Calculated properties

| compound | symmetry | system | theory | remark | result |
|---|---|---|---|---|---|
| Mg3Bi2 | P-3m1 | on the lattice of Mg3Sb2 | PET-MAD-S 1.6 (machine-learned potential) | - | lowest zone-centre optic mode frequency (negative when imaginary) 63.69 cm^-1 |
| trigonal ordered CuIn0.5Ga0.5O2 | No. 164 | +2.4% biaxial strain in the (10-10) plane | r2SCAN+rVV10 | - | lowest zone-centre optic mode frequency (negative when imaginary) 50.33 cm^-1 |
| HfTiC2 | Cmmm | - | DFT-LDA | - | lowest zone-centre optic mode frequency (negative when imaginary) -154.8 cm^-1 |
| trigonal ordered CdSe0.25Te0.75 | No. 156 | - | GGA-PBEsol | - | lowest zone-centre optic mode frequency (negative when imaginary) 24.77 cm^-1 |
| cubic intermetallic RhAl2 | No. 225 | - | PET-OMat-S (machine-learned potential) | - | lowest zone-centre optic mode frequency (negative when imaginary) 244.7 cm^-1 |
| lonsdaleite Si | - | - | MACE-MPA-0 (machine-learned potential) | - | lowest zone-centre optic mode frequency (negative when imaginary) 137.0 cm^-1 |
| cubic intermetallic NaAu | No. 227 | - | GGA-PBEsol | - | lowest zone-centre optic mode frequency (negative when imaginary) 85.22 cm^-1 |
| trigonal ordered Cd0.5Hg0.5S | No. 156 | -2% uniaxial strain along [0001] | PET-MAD-S 1.6 (machine-learned potential) | - | lowest zone-centre optic mode frequency (negative when imaginary) 28.80 cm^-1 |
| cassiterite (SnO2) | - | +2.4% biaxial strain in the (110) plane | PET-MAD-S 1.6 (machine-learned potential) | - | lowest zone-centre optic mode frequency (negative when imaginary) 133.5 cm^-1 |
| TaCu | P4/nmm | - | EAM (force field) | doubtful: it relaxed to a cell whose proportions differ from the given one's by over 8% | lowest zone-centre optic mode frequency (negative when imaginary) 112.1 cm^-1 |
| monoclinic AgInCl4 (silver indium chloride) | No. 12 | +1.5% biaxial strain in the (100) plane | DFT-LDA | - | lowest zone-centre optic mode frequency (negative when imaginary) 34.30 cm^-1 |
| cubic Ba2ZnTeO6 | No. 225 | - | GGA-PBEsol | - | lowest zone-centre optic mode frequency (negative when imaginary) 112.9 cm^-1; double refraction (n_e − n_o) 0.000 |
| rhombohedral ordered Ga0.4Al0.6P0.4As0.6 | No. 160 | - | MACE-MPA-0 (machine-learned potential) | - | lowest zone-centre optic mode frequency (negative when imaginary) 50.01 cm^-1 |
| hexagonal K6CTe | No. 187 | - | MACE-MPA-0 (machine-learned potential) | - | lowest zone-centre optic mode frequency (negative when imaginary) -50.31 cm^-1 |
| tetragonal Ba2RuPbO6 (barium ruthenium lead oxide) | No. 123 | - | MACE-MPA-0 (machine-learned potential) | - | lowest zone-centre optic mode frequency (negative when imaginary) -66.19 cm^-1 |
| α-Ge3N4 | - | - | PET-OMat-S (machine-learned potential) | - | lowest zone-centre optic mode frequency (negative when imaginary) 108.4 cm^-1 |
| orthorhombic SrAg2ZrSe4 (strontium silver zirconium selenide) | No. 35 | on the lattice of SrAg2ZrTe4 | GGA-PBE | - | lowest zone-centre optic mode frequency (negative when imaginary) 39.59 cm^-1 |
| Ru4GeSi | P-6m2 | - | MACE-MPA-0 (machine-learned potential) | - | lowest zone-centre optic mode frequency (negative when imaginary) -93.24 cm^-1 |
| rhombohedral ordered Ga0.5Al0.5P | No. 160 | on the lattice of GaAlAs2 | MACE-MPA-0 (machine-learned potential) | - | lowest zone-centre optic mode frequency (negative when imaginary) 104.3 cm^-1 |
| cubic Si5C3 | No. 215 | -1.5% biaxial strain in the (001) plane | non-SCC DFTB (tight binding) | - | lowest zone-centre optic mode frequency (negative when imaginary) -178.4 cm^-1 |
| NiSi2 | Fm-3m | - | DFT-LDA | - | lowest zone-centre optic mode frequency (negative when imaginary) 314.5 cm^-1 |
| orthorhombic In3PAsSb | No. 44 | - | GGA-PBEsol | - | lowest zone-centre optic mode frequency (negative when imaginary) 38.47 cm^-1 |
| SnC | P63mc | - | GGA-PBE | - | lowest zone-centre optic mode frequency (negative when imaginary) 75.36 cm^-1 |
| rhombohedral Nb2C (niobium carbide) | No. 166 | - | PET-OMat-S (machine-learned potential) | - | lowest zone-centre optic mode frequency (negative when imaginary) 172.2 cm^-1 |